formula  space group  system  method  result
magnesium aluminum nitride Mg15Al2N2  P3m1  wavelength: 800, thickness: 10  DFT-r2SCAN  plasma energy (minimum over polarisation directions) 0.16 eV; second-highest principal plasma energy divided by the highest 1; reflectance R at λ = 800 nm 90 %; negative of the ratio of the real to the imaginary part of the permittivity at 800 nm 2.39; CIE L* 96; a* (CIE 1976 L*a*b*) 0.00
iridium germanide Ir3Ge2  P-3m1  -  DFT-r2SCAN  magnetic moment 0.00 μB/atom
SiAs3  R-3m  -  DFT-HSE06  computed Eg (direct) 1.43 eV
barium cerium oxide Ba6CeO8  Fm-3m  temperature: 300  DFT-HSE06  BTE-calculated κ_latt in the direction of easiest heat flow at room temperature (DFT-HSE06) 1.56 W/m·K; mean phonon thermal conductivity κph at room temperature for isotopically pure material (Boltzmann transport, HSE06) 1.57 W/m·K; HSE06-BTE ratio of four-phonon to total scattering for heat-conducting modes at room temperature 17.0 %; HSE06 BTE mean free path Λ50 at 50% thermal conductivity accumulation at room temperature 4.6 nm; κL along a at room temperature (HSE06, BTE) 1.56 W/m·K; lattice thermal conductivity along the b axis at room temperature from the Boltzmann transport equation with HSE06 1.56 W/m·K
LiSi3B2  Cm  spin-orbit: if heavy  linear response in r²SCAN  electron-phonon interaction constant λ 0.75
sodium copper titanium oxide Na2CuTiO4  C2/c  -  r²SCAN+U  cell volume per atom 10.6 Å3/atom
Mg12Se2S21  P3  temperature: 300  DFT-HSE06  BTE-calculated κ_latt in the direction of easiest heat flow at room temperature (DFT-HSE06) 1.62 W/m·K; mean phonon thermal conductivity κph at room temperature for isotopically pure material (Boltzmann transport, HSE06) 1.63 W/m·K; HSE06-BTE ratio of four-phonon to total scattering for heat-conducting modes at room temperature 18.5 %; HSE06 BTE mean free path Λ50 at 50% thermal conductivity accumulation at room temperature 5.6 nm; κL along a at room temperature (HSE06, BTE) 1.62 W/m·K; lattice thermal conductivity along the b axis at room temperature from the Boltzmann transport equation with HSE06 1.62 W/m·K
BiInO2  R-3m  -  r²SCAN+rVV10  magnetic moment 0.00 μB/atom
ytterbium nickel carbide YbNiC2  Amm2  (111) slab  DFT-PBEsol  E_surf 1.52 J/m^2
Ag6Ge4Si6P12S  I-43m  temperature: 900, bands: hse06, carriers: holes, doping: 19  perturbation theory (r²SCAN)  electronic contribution to the dielectric constant as entered in AMSET 13.5
AgZnGeTe3  P21/c  -  r²SCAN with the gap of HSE06, with independent particles  maximum principal index of refraction at λ = 1550 nm 3.19
magnesium tantalum nitride MgTaN2  R-3m  -  DFT-r2SCAN  cell volume per atom 10.3 Å3/atom